Crystal	Space group	Theory	Plasma frequency [eV]	Rms Fermi velocity [×10⁵ m/s]	Resistivity times mean free path [×10⁻¹⁶ Ω m²]	Lowest plasma frequency [eV]	Highest plasma frequency [eV]	Resistivity times mean free path along best axis [×10⁻¹⁶ Ω m²]
La3NiSn3Ge2	P-62m	DFT-r2SCAN	2.95	4.04	24.9	1.91	3.35	20.0